Crystal  Symmetry  System  Functional  Remark  Result  experimental value
Fe3Pt4Ni5  P2/m  -  BLYP  -  electronic density of states near the Fermi level (within about 0.4 eV) 0.886 states/eV per atom; spin polarization P close to the Fermi level -52.06 %; max. atomic spin moment ms 3.095 Bohr magnetons  -
AgAl(11-20) surface  R-3m  8.8 Å slab  DFT (PBEsol)  -  nearest-neighbor distance averaged over all atoms 2.719 Å; vertical distance between the film's topmost and bottommost nuclei 7.222 Å; minimum atomic pair distance r_min 2.688 Å  -
Ca3Hg2  -  (100) film, about 8 Å thick  PBE+D4  -  work function Φ 3.02 eV  -
yuanjiangite (AuSn)  -  (10-10) surface plane, 11.3 Å slab  r2SCAN meta-GGA  -  work function Φ 4.42 eV  -
Cs2HfI6  Fm-3m  neutral Hf vacancy, 36-atom cell, from the pure elements  PET-OMat-S (machine-learned potential)  -  defect formation energy 6.81 eV  -
B-tantalum pentoxide  -  N dopant on an O site (site 1 of 3), doped with 10% nitrogen  r2SCAN meta-GGA  -  total magnetic moment per cell 1 Bohr magnetons  -
Hf3InN4  Pm-3m  P dopant on a N site (next to 6 Hf), substituted fraction x = 1/16  DFT (PBE)  -  lattice constant a 4.660 Å; average distance from the dopant site to its 6 nearest neighbors 2.472 Å; ΔV/V (per-atom volumes) 3.503 %  -
ruthenium  -  (0001) surface slab, with a thickness of about 11 Å  DFT (PBE)  -  work function Φ 4.92 eV  -
NaAu2CdGe2(100) surface  Imm2  4.3 Å slab  DFT (PBEsol)  -  calculated bandgap energy 0.00 eV  -
NbMoN2  Pmm2  -  r2SCAN meta-GGA  -  lattice constant a 2.855 Å; b-axis lattice constant 2.907 Å; length of lattice vector c 5.037 Å  -
Fe4MnPdPt2Ni8  Fmm2  -  PET-OMat-S (machine-learned potential)  -  formation energy -0.10 eV/atom  -
rutile titanium dioxide(001) surface  -  4.4 Å slab  DFT (PBEsol)  -  E_vac − E_CBM 4.02 eV  TiO2 (rutile, P42/mnm): electron affinity = 4 eV
Li11Mg  P-6m2  Cu dopant on a Li site (site 4 of 6), substituted fraction x = 1/44  DFT (PBE)  -  electronic density of states near the Fermi level (within about 0.4 eV) 0.436 states/eV per atom  -
ordered Hf0.5Zr0.5C  P4/mmm  -  r2SCAN meta-GGA  -  B0 238 GPa  -
monoclinic hafnium oxide(010) surface  P2_1/c  10.4 Å slab  HSE03  -  E_vac − E_VBM 4.53 eV  -
In2GaAlO4  P-3m1  neutral Ga-site vacancy, 32 atoms per supercell  PBEsol0  -  total magnetic moment per cell 3 Bohr magnetons; max. atomic spin moment ms 0.322 Bohr magnetons  -
scandium tantalate(100) surface  I-4m2  5.9 Å slab  SevenNet-0 (machine-learned potential)  -  surface energy per unit area 0.84 J m⁻²  -
MgCdZnO3  P3m1  Cu dopant on a Mg site, -1% biaxial strain in the (0001) plane, 1/4 doping  DFT (PBEsol)  -  total magnetic moment per cell 1.04 Bohr magnetons; max. atomic spin moment ms 0.571 Bohr magnetons  -
CsAuO  I4/mmm  F dopant on an O site, doped with 8.33% fluorine  DFT (PBEsol)  -  total magnetic moment per cell 1 Bohr magnetons; max. atomic spin moment ms 0.136 Bohr magnetons  -
rocksalt germanium carbide(001) surface  -  19.5 Å slab  r2SCAN meta-GGA  -  surface energy per unit area 0.78 J m⁻²  -
InGaAlSb3  Pm  -  rSCAN  doubtful: it includes the strain energy of another functional's geometry  formation energy -0.24 eV/atom  -
CSi2  Imma  (110) surface, 7.6 Å film  DFT (PBEsol)  -  electronic density of states near the Fermi level (within about 0.2 eV) 0.202 states/eV per atom  -
TiTa  Cmmm  (100) surface, 6.5 Å film  DFT (PBE)  doubtful: it includes the strain energy of another functional's geometry  surface energy per unit area 2.05 J m⁻²  -
CGeSi14  P-4m2  neutral Li interstitial, 32-atom cell, from the pure elements  MACE-MPA-0 (machine-learned potential)  -  defect formation energy -0.14 eV  -
MgLiBi(110) surface  F-43m  4.6 Å slab  DFT (PBEsol)  doubtful: the cells may differ in a second way, such as a distortion that only some of them made, so their differences needn't come from the stated change  calculated lowest direct bandgap 1.101 eV  bulk MgLiBi (antifluorite type, F-43m): band gap = 0.4 eV
InAl2As3(100) surface  I-4m2  6.1 Å slab  revPBE  -  E_vac − E_CBM 4.68 eV  -
gallium phosphide  -  -  GFN1-xTB (tight binding)  -  B0 69 GPa  bulk modulus = 88 GPa (zincblende)
Co2Al5(100) surface  C2/m  8.4 Å slab  DFT (PBE)  -  electronic density of states near the Fermi level (within about 0.2 eV) 0.424 states/eV per atom  -
ZnBi2Te4  R-3m  -  rev-vdW-DF2  doubtful: the gap is so narrow that the bands may be crossed or inverted  calculated lowest direct bandgap 0.264 eV  -
Ni3In2Bi2  C2/m  -  SevenNet-l3i5 (machine-learned potential)  -  shear modulus (VRH average) 24.88 GPa; Young's modulus E in the Hill approximation 68.29 GPa; Poisson's ratio (Hill) 0.372; polycrystalline P-wave velocity 3.516 km s⁻¹; speed of sound (shear waves, polycrystal) 1.586 km s⁻¹; Debye temperature ΘD from the average sound velocity 197.0 K  -
Sn2Si4C5Ge  Cm  -  r2SCAN meta-GGA  -  atomic volume 13.5 Å^3/atom  -
Bi2Sb2STeSe4  Pm  -  HSE06@PBE  -  calculated bandgap energy 0.52 eV  -